Computed values

bare Ir(111), surface Ir atom (bonded to 9 Ir, and to O of the adsorbate; level with the adsorbate-free surface's top heavy atom) beside intact adsorbed MoOCl4, coverage 0.98 per nm²; RPBE ΔSCF on r²SCAN+rVV10 geometries (remark: its lab check passed, but had no case like this; partly dissociated, with a bond stretched by over 18%; at best metastable, as a reacted form is lower); core-level Ir 4f7/2 binding energy (from the Fermi level, calibrated to one measured line) 60.75 eV; core-level Ir 4f7/2 binding-energy shift (relative to the substrate's own line) -0.06 eV
scandium-doped wurtzite AlN (27.1% of cation sites), (0001) film, +1% epitaxial strain, one Al35Sc13N48 SQS supercell; HSE06 on r²SCAN+rVV10 geometries (remark: this method missed its lab check); theoretical band gap (counting any defect levels) 4.57 eV
gas-phase reaction TaF4(OEt) → TaF4 + OEt; ωB97M(2)//PBE0-D3(BJ) (remark: not checked against measurements); bond dissociation enthalpy at 298 K 450.1 kJ/mol
the reactant complex of the gas-phase ligand exchange Rh(CH2CHCH2)3 + Al(CH3)3 → Rh(CH2CHCH2)2(CH3) + Al(CH2CHCH2)(CH3)2, singlet; PBE0-D3(BJ)//ωB97X-D3(BJ) (remark: not checked against measurements); enthalpy at 298 K relative to the separated reactants -32.1 kJ/mol
NbSi2 (space group P6222), free-standing 0.48 nm diameter [2-1-10] nanowire, 6 atoms per unit cell, composition Nb2Si4; r2SCAN (remark: partly reconstructed from the ideal cut); density of states at the Fermi level (broadened, with the Fermi level inside its gap) 0.0229 states/(eV atom)
SiH2N(CH3)2(ads) → N(CH3)2(ads) + SiH2(ads) on RhSi(011) with Si termination, MnP structure type, axes b < a < c; harmonic transition-state theory on r²SCAN+rVV10//rev-vdW-DF2 (remark: the same calculation in rev-vdW-DF2 missed its lab check on barriers); log10 of the forward rate constant in s⁻¹ (200 °C) 6.6; log10 of the forward rate constant in s⁻¹ (300 °C) 7.8; log10 of the forward rate constant in s⁻¹ (400 °C) 8.7; log10 of the backward rate constant in s⁻¹ (300 °C, per site at unit coverages) 11.3
ZrCl(NH2)3⁻(g) → Zr(NH2)3⁻(g) + Cl(g); ωB97M-V//ωB97X-D3(BJ) (remark: not checked against measurements; the ion is at best metastable; a dipole-bound anion wouldn't show in this basis); dissociation energy at 0 K 5.08 eV
β-Si3N4(0001) with surface group densities of 6.0 nm⁻² for NH2 and 6.0 nm⁻² for NH, etch step (*N)2(*NH)Si(SH) + H2O(g) → (*N)2(*NH)Si(OH) + H2S(g) (H2O replacing SH), computational cell spanning 1.50 nm² in the surface plane; HSE06-D3(BJ)//r²SCAN+rVV10 (remark: r2SCAN+rVV10 missed its lab check on barriers; a higher saddle may lie on the way); activation barrier (from the adsorbed state) 1.89 eV; transition-state energy (relative to the separated reactants) 1.50 eV; reverse barrier (from the adsorbed products) 2.39 eV
gaseous InH2Br; PBE0-D3(BJ); In-H distance (centre to ligand) 1.707 Å; In-Br distance (centre to ligand) 2.481 Å; intrinsic atomic orbital charge on the central In 0.69 e; Bader charge on the central In 1.21 e
5-layer stack of BN in Ab Ca Ac Ca Ab stacking, stacking listed bottom to top, anions in uppercase; rev-vdW-DF2 (remark: not checked against measurements); theoretical band gap 4.26 eV
diamond cubic Si (space group Fd-3m), S on Si's site next to interstitial N, net spin 0 μB at charge +1 and 1 μB at charge 0; DD-r²SCAN (remark: depends on the cell's size); mass-weighted displacement ΔQ between the charge states (+1/0) 0.61 amu^½ Å; largest displacement of an atom between the charge states (+1/0) 0.04 Å
clean (0001)-oriented α-Al2O3 surface, C atom (bonded to 3 H and Al, and to Al of the surface; one of 2 alike) of intact adsorbed AlMe2(OiPr), surface coverage 0.73 nm⁻²; r²SCAN ΔSCF on r²SCAN+rVV10 geometries (remark: its lab check passed, but had no case like this; at best metastable, as a reacted form is lower); core-level C 1s binding energy (from the vacuum level of the adsorbate-free surface, calibrated to one measured line) 289.51 eV
gas-phase dissociation SiF3(NHtBu)⁻ → SiF3 + NHtBu⁻; ωB97M-V//ωB97X-D3(BJ) (remark: not checked against measurements; the ion is at best metastable; a dipole-bound anion wouldn't show in this basis); dissociation energy at 0 K 3.35 eV
AlN (wurtzite), Ca content 4.17% and Ge content 4.17% of cation sites, fully relaxed, single Al44Ca2Ge2N48 SQS; r²SCAN+rVV10; mean Born effective charge of Al (perpendicular to c) 2.54 e; mean Born effective charge of Al (along c) 2.69 e; mean Born effective charge of Ca (perpendicular to c) 2.16 e; mean Born effective charge of Ca (along c) 2.21 e; mean Born effective charge of Ge (perpendicular to c) 3.00 e; mean Born effective charge of Ge (along c) 3.18 e
single adsorbed Al atom on Al(111) surface-alloyed with In to 25% of the top layer; PBEsol (remark: not checked against measurements; the added element's arrangement is assumed); hopping diffusion barrier in the easiest direction 0.450 eV; barrier for exchange with a surface atom 0.548 eV
ZnO, H_{i}-V_{O}, charge +1, atom: Zn with 3 O at 1.91 Å, 2.3 Å from the defect; r2SCAN (remark: the H fills the vacancy); Bader charge of Zn (ground state) 1.22 e; change in the Bader charge of Zn (from the perfect crystal) -0.05 e
reaction CO* → C* + O* on Rh(111) precovered with 4.0 CHC per nm², 1.01 nm² of surface per periodic cell; harmonic transition-state theory on optB88-vdW//rev-vdW-DF2 (remark: the same calculation in rev-vdW-DF2 missed its lab check on clean surfaces' barriers; the surface itself rearranges; the layer rearranges into a lower form than its reference; the barrier may be too high, as the path starts above the reactants' lowest state; the layer rearranges into a higher form than its reference, and a lower one may exist); log10 of the backward rate constant in s⁻¹ (300 °C, per site at unit coverages) -2.9
amorphous indium zinc oxide with an atomic In:Zn ratio of 1:3, O atom (bonded to 1 In and 3 Zn; 2.59 Å from the defect) at an O vacancy holding one H (charge -1; as H on metal; the missing O was bonded to 3 In and 1 Zn; nearest metals In at 1.7 Å, Zn at 2.0 Å, Zn at 2.2 Å, Zn at 2.7 Å and Zn at 3.0 Å); LAK on r²SCAN geometries (remark: such values missed their lab check; a learned potential made the glass; it may ionize in a larger cell; metals trap two of the electrons, and in HSE06 such forms are almost never as stable as charge +1); quadrupole coupling C_Q of ¹⁷O 3.33 MHz
bilayer of H-MoSTe (S-Mo-Te from the bottom) on WSe2 sliding from AbA BaB to AbA CbC stacking, stacking listed bottom to top, anions in uppercase, layers strained to a common in-plane lattice constant; HSE06-D3(BJ) on r²SCAN+rVV10 geometries (remark: not checked against measurements); change in the electrostatic potential step (vacuum above minus below) -32.1 mV; switchable 2D polarization (half the magnitude of the change in the vertical dipole per area) 0.142 pC/m
monoclinic ZrO2, O_{i}-Cl_{O}, charge state -1, at the O site coordinated by 3 Zr at 2.05–2.16 Å; r2SCAN; Bader charge of O (one atom 5.8 Å from the defect's centre) -1.36 e
TiAl3 (space group I4/mmm), interstitial B (B_{i}) diffusion; PBEsol on rescaled r²SCAN geometries (remark: not checked against measurements); migration barrier for diffusion within the (001) plane (without zero-point energy) 1.32 eV; migration barrier for diffusion within the (001) plane (with zero-point energy from r2SCAN) 1.28 eV
low-density a-InGaZnO4 model with ρ = 5.24 g·cm⁻³, O atom (bonded to 1 In, 2 Ga and 1 Zn; 3.12 Å from the defect) at an O vacancy holding one H (charge -1; as H on metal; the missing O was bonded to 1 In, 1 Ga and 1 Zn; nearest metals Zn at 1.6 Å, Ga at 2.1 Å, In at 2.7 Å, In at 3.6 Å and In at 3.7 Å); LAK on r²SCAN geometries (remark: such values missed their lab check; a learned potential made the glass; metals trap two of the electrons, and in HSE06 such forms are almost never as stable as charge +1; includes a lasting rearrangement of the glass); quadrupole coupling C_Q of ¹⁷O 2.30 MHz
one Ga atom on free-standing monolayer 1H-NbS2 with two S vacancies, one in each face and as close as they can be; rev-vdW-DF2 (remark: not checked against measurements); barrier to pass through the sheet from where it lands 1.38 eV
O vacancy near the Al2O3/cation-terminated In0.5Ga0.5As(001) interface, 0.8 Å into the amorphous Al2O3 from interface 2, the lower cation-terminated (001) face of In0.5Ga0.5As against Al2O3, at a site bonded to 1 Al + 1 Ga + 1 In; HSE06 (remark: one site in one model; includes a wider rearrangement of the stack; a lower structure may be missing; this method missed its lab check); effective correlation energy U (charge +1) -0.60 eV
bare RuAl(110), surface Ru atom (bonded to 6 Al and 4 Ru, and to C of the adsorbate; 0.1 Å above the adsorbate-free surface's top heavy atom) beside intact adsorbed CO, coverage 1.00 per nm²; PBEsol ΔSCF on r²SCAN+rVV10 geometries (remark: its lab check passed, but had no case like this); core-level Ru 3d5/2 binding-energy shift (relative to the substrate's own line) 0.52 eV
lone Li atom on a substrate-free pristine 1T-PtSe2 single layer; rev-vdW-DF2 on r²SCAN+rVV10 geometries (remark: the same calculation in r2SCAN+rVV10 missed its lab check); binding energy (at its deepest site, against the free atom, positive if bound) 2.01 eV; energy relative to the free atom (at the transition state for passing through) -0.29 eV
anatase TiO2 with 1 Al for Ti and 1 Cl for O in 8 formula units, lowest arrangement found, stress-free, space group P1, the ideal anatase cell's axes a ≤ b; LDA (remark: the same calculation in r2SCAN+rVV10 missed its lab check; the cell is polar, so this may be a frozen ferroelectric's response); soft-mode frequency along a 283 cm-1; soft-mode frequency along b 71 cm-1; soft-mode frequency along c 352 cm-1; soft-mode share of the ionic permittivity along a 0.27; soft-mode share of the ionic permittivity along b 0.18; soft-mode share of the ionic permittivity along c 0.12
Cu at the (11-23)[1-100] symmetric tilt grain boundary in hcp Ru, substituting for Ru, 1.21 solute atoms per nm²; LAK + Landauer transport (remark: the same calculation in r2SCAN missed its lab check on pure metals' clean boundaries; may not be converged); specific resistance added to the clean boundary's -0.002 fΩ m²; specific resistance 0.655 fΩ m²; mean electron reflection probability 53.4 %; Landauer conductance per area 0.8153 ×10¹⁵ S/m²
gaseous (3-dimethylaminopropyl)dimethylindium (InMe2(dmp)), C atom (bonded to 2 H, N and C), in the isolated-molecule limit; r²SCAN on r²SCAN+rVV10 geometries; Bader charge of C (ground state) 0.32 e; Bader charge of C (with the core hole, counting its charge) -0.76 e
Si in place of Hf at the 180° domain wall on (010) in polar orthorhombic (Pca21) Hf0.5Zr0.5O2, with the tetragonal pattern kept and the polar layers in register, cations ordered in planes that alternate along c, at -2% biaxial strain across the polar axis, charge 0, defect at (0, 0, 0) of the non-polar parent's cell, one defect per 53 Å² of wall, wall moving with oxygen staying in its cation tetrahedron; PBEsol on r²SCAN+rVV10 geometries (remark: not checked against measurements); barrier for the same area of wall without the defect 0.130 eV
SiO2 on Si(001) under 1.5% biaxial tension, Si dangling bond (backed by three Si, a model of the Pb1 centre) near the interface, d_int = 1.1 Å (in Si, from interface #1); HSE06 (remark: one site in one model; this method missed its lab check); isotropic Si-29 hyperfine coupling of the atom with the most spin (charge state 0) -297.5 MHz
H loss from cyclo[CH2CH2CH2CH2CH2CH]* to the surface, giving cyclo[CH2CH2CH2CH2CHCH]* + H*, on W(110); rev-vdW-DF2 (remark: this method missed its lab check); activation barrier from the adsorbed reactant 0.21 eV